{"compound": "acetic acid adsorbed on fluorinated hexagonal La2O3(0001), with 15.0 F per nm²", "system": "non-dissociative adsorption, θ = 0.83 nm⁻²", "method": "r2SCAN+rVV10", "remark": "one of several forms of this termination; the surface is metastable, as it has a lower form", "shortest bond from adsorbate O to surface La [Å]": 2.52, "shortest hydrogen bond (O-H···F, from the adsorbate's H to the acceptor) [Å]": 1.58, "largest change in C-O bond length on adsorption [Å]": -0.045, "largest change in O-H bond length on adsorption [Å]": 0.029, "largest change in C-C bond length on adsorption [Å]": -0.005}